Simulation summary

[PBEsol] HgSbP(11-20) surface [P3m1, #156], 5.8 Å thick: mean NN distance = 2.670 Å, film thickness t from the outermost nuclear positions = 5.680 Å, minimum distance between any two atoms = 2.529 Å
[r²SCAN+rVV10] Ge2Si5C5Sn2 [R3m, #160], Al_{Ge} (site 2 of 2), sublattice concentration 1/6: average DOS within approximately ±0.4 eV of the Fermi level = 0.137 states/eV per atom
[r2SCAN] HfZrFe4 [F-43m, #216], V_{Zr}⁰, 24-atom supercell: average DOS within approximately ±0.4 eV of the Fermi level = 0.611 states/eV per atom, spin polarization near the Fermi level = -28.92 %, total magnetic moment per cell = 27.93 Bohr magnetons, largest local spin magnetic moment μ_spin = 2.476 Bohr magnetons
[PBEsol+D3] Cd2Zn3S3Se2 [Imm2, #44], V_{Se}⁰ (next to 4 Zn), 30-atom cell, chemical potentials of the pure elements (remark: doubtful: it includes the strain energy of another functional's geometry): formation enthalpy = 4.14 eV
[rev-vdW-DF2] SiAsS [P-1], sheet, 4 layers: directionally averaged hole effective mass (harmonic mean) = 3.132 m_e
[HSE06] WTi2VO8 [Cmmm, #65], W_{Ti}⁰, 24-atom cell, chemical potentials of the pure elements (remark: not the ground state; doubtful: it includes the strain energy of another functional's geometry): formation enthalpy = 4.43 eV
[HSE06] YScIn2N4 [C2/m, #12], Cu_{i}⁰, 32-atom cell, chemical potentials of the pure elements (remark: doubtful: it includes the strain energy of another functional's geometry): formation enthalpy = 4.97 eV
[HSE06] CsTlCu2Cl4 [I222, #23]: calculated energy band gap = 4.30 eV
[PBEsol] Zr2RuZn [P4/mmm, #123], Os_{Ru}, sublattice concentration 1/8: energy of substitution = 0.11 eV
[LDA] RhCoCu2Al6 [P3m1], neutral Rh-on-Al antisite (next to 6 Al, 3 Co, 1 Cu and 1 Rh), 30-atom cell: average DOS within approximately ±0.4 eV of the Fermi level = 0.449 states/eV per atom
[r2SCAN] Sr2LaRh(11-20) surface [R3m, #160], 10.4 Å thick: specific surface energy = 0.53 J m⁻²
[HSE06] BaCu2Al(010) surface [Pmmn, #59], 3.5 Å thick: calculated energy band gap = 0.00 eV
[HSE06] Sn4Bi2P [R-3m, #166]: calculated energy band gap = 0.00 eV
[PBEsol] Mg4In3Ga2 [C2/m, #12], V_{In}⁰ (next to 3 Ga, 2 In and 7 Mg), 36-atom supercell: average DOS within approximately ±0.4 eV of the Fermi level = 0.386 states/eV per atom
[optB88-vdW] MgPd4Sb [C2/m, #12]: average DOS within approximately ±0.4 eV of the Fermi level = 0.385 states/eV per atom
[SevenNet-0 (machine-learned potential)] La2PtSi2 [C2/m, #12] (remark: without LO-TO splitting): highest-frequency Γ mode without LO–TO splitting = 397 cm⁻¹
[r2SCAN] Ti5Ru4Rh(110) surface [P4/mmm, #123], 4.3 Å thick: mean NN distance = 2.492 Å, film thickness t from the outermost nuclear positions = 2.113 Å, minimum distance between any two atoms = 2.472 Å
[SCAN] SnCdHg2Se4 [I-42m, #121] (remark: doubtful: it includes the strain energy of another functional's geometry): ΔE_mix vs. I-42m SnHg3Se4 and I-42m SnCd3Se4 = 4.001 meV/atom
[HSE06] Hg3Se2Te [Pmm2, #25], Sb_{Te}, sublattice concentration 1/4: calculated ε(lowest unoccupied) − ε(highest occupied) = 0.000 eV
[LDA] TiNi3Si8 [R-3m, #166]: average DOS within approximately ±0.4 eV of the Fermi level = 0.402 states/eV per atom
[HSE06] In2GaAlTe4(100) surface [C2, #5], 17.6 Å thick: EA = 3.92 eV
[PBEsol] hcp Ag(10-11) surface [P6_3/mmc, #194], 10.9 Å thick: average DOS within approximately ±0.2 eV of the Fermi level = 0.297 states/eV per atom
[WC] WC-type RuB: average DOS within approximately ±0.2 eV of the Fermi level = 0.278 states/eV per atom, mean Fermi speed = 6.572 10⁵ m/s
[PET-OMat-S (machine-learned potential)] Ti2GaN(10-10) surface [P6_3/mmc, #194], 7.7 Å thick: specific surface energy = 2.25 J m⁻²
[HSE06] K2W2O7(010) surface [P2_1/c, #14], 13.7 Å thick: mean NN distance = 1.967 Å, film thickness t from the outermost nuclear positions = 12.01 Å, minimum distance between any two atoms = 1.748 Å
[SG4] SrAg2AlSe4 [I222, #23] (remark: doubtful: it includes the strain energy of another functional's geometry): formation energy from the elements = -0.77 eV/atom
[PBEsol] KHClI [Pm, #6], Ba_{K}, sublattice concentration 1/8 (remark: doubtful: the moment doesn't fit the electron count, so bands are partly filled on this k-mesh): total magnetic moment per cell = 0.750 Bohr magnetons, largest local spin magnetic moment μ_spin = 0.135 Bohr magnetons
[r2SCAN] Sc6In2N [Fm-3m, #225], V_{N}⁰, 36-atom supercell: average DOS within approximately ±0.4 eV of the Fermi level = 0.965 states/eV per atom
[HSE06] LaYSeS(11-20) surface [R3m, #160], 8.0 Å thick (remark: doubtful: it includes the strain energy of another functional's geometry): specific surface energy = 1.00 J m⁻²
[BEEF-vdW] Ba8Pt3Pd2(110) surface [C2/m, #12], 15.3 Å thick (remark: doubtful: it includes the strain energy of another functional's geometry): specific surface energy = 0.42 J m⁻²
[rev-vdW-DF2] PdCuBr6 [C2/m, #12]: volume per atom = 26.8 Å³ per atom
[SOGGA] MnNi14Sn [P4/mmm, #123], V_{Ni}⁰ (site 2 of 5), 32-atom supercell: average DOS within approximately ±0.4 eV of the Fermi level = 1.338 states/eV per atom, spin polarization near the Fermi level = -38.80 %, total magnetic moment per cell = 19.14 Bohr magnetons, largest local spin magnetic moment μ_spin = 3.232 Bohr magnetons